When monoclinic barium niobium oxide BaNb₂O₆ in C2/m (uniaxial [001] strain of -2.4%, laterally clamped) is calculated with DFT-PBEsol, the lowest q = 0 optical phonon frequency ν_opt (minus sign if imaginary) is 80.22 1/cm.